Simulation summary

1T-ZrTe2 [P-3m1]; LDA (VWN); density of states N(E) averaged over approximately EF ± 0.4 eV 0.327 states/eV per atom
Si6V2W [C222]; HSE06 hybrid DFT; density of states N(E) averaged over approximately EF ± 0.4 eV 0.270 states/eV per atom
C2Nb4PSn [P-6m2], Bi_{Sn}, 1 in 4; MS1; density of states N(E) averaged over approximately EF ± 0.4 eV 0.422 states/eV per atom
AlCuPt2 [P4/mmm], Mn_{Cu}, 12.5% Mn; r2SCAN meta-GGA; density of states N(E) averaged over approximately EF ± 0.4 eV 0.225 states/eV per atom; spin polarization near the Fermi level -10.28 %; cell spin magnetic moment 4.161 μB; maximum local spin moment 4.007 μB